Computed values

At the r2SCAN level, the (10-17) face of Y2AsSe (#166) shows an electron work function of 3.30 eV.
At the HSE06 level, Zn3TeSe2 (#9) shows a computed minimum direct energy gap of 2.27 eV.
At the r2SCAN level, LaTmO3 (#62) (remark: 4f levels left out) shows a computed energy band gap of 5.03 eV.
According to r2SCAN, Lu2CoGa8 (P4/mmm) has a total magnetic moment per atom of 0.00 μB per atom.
According to r2SCAN, Mg2Co5B4 (#55) has a maximum local magnetic moment of 1.11 μ_B, a volume magnetization μ0M of 0.40 T, a modulus of the electron spin polarization P(EF) of 46 % and an energy of the lowest non-ferromagnetic order relative to the ferromagnetic state of 18 meV per magnetic atom.
At the r2SCAN level, MgNi2Sn (#225) shows an electron mean free path–resistivity product λρ_0 of 8.2 10⁻¹⁶ Ω m², a ρ0λ along the optimal transport axis of 8.2 10⁻¹⁶ Ω m², a ρλ along the worst axis of 8.2 10⁻¹⁶ Ω m² and a current spin polarization P (majority minus minority) of 0.00 %.
According to r2SCAN, Ruddlesden–Popper Sr3Ti2O7 (#139) has a lattice thermal conductivity κa at 300 K from r2SCAN BTE calculations of 5.68 W m⁻¹ K⁻¹, a component of the lattice thermal conductivity tensor along b at 300 K (DFT-r2SCAN, BTE) of 5.68 W m⁻¹ K⁻¹, a c-axis lattice thermal conductivity at 300 K from the Boltzmann transport equation with r2SCAN of 2.90 W m⁻¹ K⁻¹, a mean free path above which phonons carry half of the heat at 300 K (Boltzmann transport, r²SCAN) of 3.2 nm, an isotropic average of the lattice thermal conductivity tensor at 300 K without isotopic disorder (phonon Boltzmann equation, r2SCAN meta-GGA) of 4.76 W m⁻¹ K⁻¹ and a τ_4ph⁻¹/τ_tot⁻¹ for heat-carrying modes (r2SCAN-BTE, T = 300 K) of 14.6 %.
At the r2SCAN level, SrP3 (#12) shows a bulk modulus K of 51 GPa.
According to r2SCAN+rVV10, RbCdScTe3 (#63) has a Raman efficiency of the most intense line above 50 cm⁻¹ of 1393.7 10⁻⁹ per cm and steradian, a differential Raman cross-section per unit volume summed over all non-LO lines above 50 cm⁻¹ of 3800.9 10⁻⁹ per cm and steradian, an integrated intensity of the strongest Raman mode normalized to the total spectral area of 37 % and a maximum zone-center phonon frequency without the nonanalytic correction of 220 cm⁻¹.
According to Boltzmann equation in r2SCAN, with Gd's mass set to 78, Gd4AsSe3 (I4/mmm) (temperature: 300, mass of: Gd, mass: 78.0) (remark: without scattering by electrons or spins; metallic, and in good metals electrons carry most of the heat; the lattice part leaves out scattering by electrons, so may be too high) has a r2SCAN Boltzmann-transport lattice thermal conductivity κ_lat at 300 K, averaged over x, y and z, with the mass of one element artificially changed of 29.79 W m⁻¹ K⁻¹, a largest principal value of the r2SCAN BTE lattice thermal conductivity tensor at 300 K with the mass of one element artificially altered of 32.16 W m⁻¹ K⁻¹, a smallest principal component of the lattice thermal conductivity tensor at 300 K from the Boltzmann transport equation with r²SCAN and a modified mass for one element of 25.03 W m⁻¹ K⁻¹, a κL,max/κL,min at 300 K (r²SCAN, BTE, mass of one element modified) of 1.28, an isotopically pure average lattice thermal conductivity at 300 K (r2SCAN, BTE, one element's mass changed) of 31.91 W m⁻¹ K⁻¹ and a κL along a at 300 K (BTE, r2SCAN, one element's mass modified) of 32.16 W m⁻¹ K⁻¹.
At the r2SCAN+rVV10 level, PtTe5 (#10) shows a bulk modulus K of 41 GPa.
According to r2SCAN, the (20-21) face of Ba4Zn3Ga5 (#187) has a surface energy γ of 0.61 J m-2.